## Se-for-anion substituted P42/nmc Hf0.5Zr0.5O2, 6.25% of the anion sites, zero stress, one Hf16Zr16O60Se4 special quasirandom structure (SQS)
r2SCAN+rVV10 results
remark: this method missed its lab check; the tetragonal cell is distorted, and is tetragonal only on average
energy relative to the polar Pca21 phase: 39.7 meV per formula unit

## non-polar orthorhombic (Pbcn) HfO2 with C on 3.12% of the anion sites and compensating vacancies on 3.12% of the O sites, no applied stress or strain, modeled with a Hf32C2O60 cell
PBEsol results
remark: not checked against measurements
energy relative to the polar Pca21 phase: 99.0 meV per formula unit

## antipolar orthorhombic (Pbca) HfO2 with La on 12.5% of the cation sites and compensating vacancies on 3.12% of the O sites, with the dopants clustered on neighbouring sites, no applied stress or strain, modeled with a Hf28La4O62 cell
r2SCAN results
remark: not checked against measurements; the polar phase is strongly distorted
energy relative to the polar Pca21 phase: -12.9 meV per formula unit

## t-phase (P42/nmc) HfO2 containing 6.25 at.% Y on a cation basis and compensating V_O on 1.56% of the O sites, with Y successively filling adjacent cation planes parallel to (001) of the polar phase, no applied stress or strain, modeled with a Hf30Y2O63 cell
r2SCAN+rVV10 results
remark: this method missed its lab check
energy relative to the polar Pca21 phase: 39.0 meV per formula unit

## monoclinic (P21/c) ZrO2 with Y on 3.12% of cation sites and H on 1.56% of anion sites, zero stress, one Zr31YO63H special quasirandom structure (SQS)
r2SCAN results
remark: not checked against measurements
energy relative to the polar Pca21 phase: -47.3 meV per formula unit

## terbium-doped tetragonal HfO2 (space group P42/nmc) with Tb on 18.8% of its cation sites and compensating vacancies on 4.69% of its O sites, zero stress, one Hf26Tb6O61 special quasirandom structure (SQS)
r2SCAN results
remark: the same calculation in r2SCAN+rVV10 missed its lab check; the polar phase is strongly distorted; the tetragonal cell is distorted, and is tetragonal only on average; nearer to cubic than to tetragonal
energy relative to the polar Pca21 phase: -25.6 meV per formula unit

## monoclinic (P21/c) Hf0.5Zr0.5O2 with Al on 12.5% of the cation sites and W on 6.25% of the cation sites, stress-free, one quasi-random Hf13Zr13Al4W2O64 cell
LDA results
remark: not checked against measurements
energy relative to the polar Pca21 phase: -59.3 meV per formula unit